{"formula": "α-quartz silicon(IV) oxide", "case": "Ir on the Si site (Ir(Si)), μ_tot(q = 0) = 3 μB, μ_tot(q = -1) = 2 μB, q = -1 in a metastable atomic configuration", "xc": "r²SCAN + one-dimensional multiphonon theory with HSE06 coupling", "remark": "from an extrapolated curve; other routes probably dominate; such values missed their lab check badly, and real capture can be far faster", "direct multiphonon capture cross-section at 300 K (electron capture at charge 0) [cm²]": 1.5e-22}
{"formula": "wurtzite gallium mononitride", "sg": "P6_3mc, hexagonal", "case": "complex of Mn on the Ga site and a Ga-site vacancy (Mn(Ga)–V(Ga)), total spin moment of 2 μB in the -1 charge state and 3 μB in the -2 charge state", "xc": "HISS + one-dimensional multiphonon theory with HSE06 coupling", "remark": "the spin is unsure; may be a broken-symmetry spin state; from an extrapolated curve; other routes probably dominate; such values missed their lab check badly, and real capture can be far faster", "direct multiphonon capture cross-section at 300 K (electron capture at charge -1) [cm²]": 6.5e-23}
{"formula": "4H-SiC", "sg": "P63mc", "case": "Ga on Si's site next to a vacancy of C, on the hexagonal site of Si and the quasi-cubic site of C, net spin 1 μB at charge 0 and 0 μB at charge -1, in a metastable form at charge 0", "xc": "r²SCAN + one-dimensional multiphonon theory with HSE06 coupling", "remark": "a lower electronic state was found; from an extrapolated curve; other routes probably dominate; such values missed their lab check badly, and real capture can be far faster", "direct multiphonon capture cross-section at 300 K (hole capture at charge -1) [cm²]": 1.4e-21}
{"formula": "diamond-cubic Ge", "sg": "Fd-3m", "case": "Mn on Ge's site, net spin 3 μB at charge 0 and 4 μB at charge -1", "xc": "r²SCAN + one-dimensional multiphonon theory with HSE06 coupling", "remark": "may be a broken-symmetry spin state; depends on the cell's size; the carrier changes its orbital on the way; from an extrapolated curve; other routes probably dominate; such values missed their lab check badly, and real capture can be far faster", "direct multiphonon capture cross-section at 300 K (electron capture at charge 0) [cm²]": 3.4e-23}
{"formula": "beta-trisilicon tetranitride", "sg": "P6_3/m, hexagonal", "case": "Fe interstitial (Fe(i)), μ_tot(q = 0) = 2 μB, μ_tot(q = -1) = 3 μB, q = -1 in a metastable atomic configuration", "xc": "DD-r²SCAN + one-dimensional multiphonon theory with HSE06 coupling", "remark": "other routes probably dominate; such values missed their lab check badly, and real capture can be far faster", "direct multiphonon capture cross-section at 300 K (electron capture at charge 0) [cm²]": 2e-16}
{"formula": "monoclinic hafnium dioxide", "sg": "P2_1/c, monoclinic", "case": "Mn on the Hf site (Mn(Hf)), total spin moment of 4 μB in the +1 charge state and 3 μB in the 0 charge state", "xc": "DD-r²SCAN + one-dimensional multiphonon theory with HSE06 coupling", "remark": "the spin is unsure; the host also self-traps holes; from an extrapolated curve; other routes probably dominate; such values missed their lab check badly, and real capture can be far faster", "direct multiphonon capture cross-section at 300 K (hole capture at charge 0) [cm²]": 6.7e-17}
{"formula": "indium gallium zinc oxide", "sg": "P2/m, monoclinic", "case": "vanadium on the Ga site, ordered cations, spin moment of 1 μB in the +1 charge state and 2 μB in the 0 charge state", "xc": "r²SCAN + one-dimensional multiphonon theory with HSE06 coupling", "remark": "the carrier changes its orbital on the way; one charge would lose its carrier to a band; depends on where the coupling is taken; such values missed their lab check badly, and real capture can be far faster", "direct multiphonon capture cross-section at 300 K (hole capture at charge 0) [cm²]": 6.7e-20}
{"formula": "sapphire (aluminium oxide)", "case": "Ru on the Al site (Ru(Al)), total spin moment of 2 μB in the +1 charge state and 1 μB in the 0 charge state", "xc": "HISS + one-dimensional multiphonon theory with HSE06 coupling", "remark": "from an extrapolated curve; depends on where the coupling is taken; such values missed their lab check badly, and real capture can be far faster", "direct multiphonon capture cross-section at 300 K (hole capture at charge 0) [cm²]": 4.1e-22}